Computed values

r2SCAN gives Cu migration by the interstitial mechanism in LiTaO3 in R3c (rhombohedral, charge +1) a migration barrier (within the (0 0 1) plane) of 0.69 eV and a upper bound on the migration barrier (in all three dimensions) of 1.36 eV.
r2SCAN gives Au_i diffusion in rutile SnO2 in P4_2/mnm (3+ charge state) a migration barrier (along [0 0 1]) of 0.85 eV and a upper bound on the migration barrier (in all three dimensions) of 1.38 eV.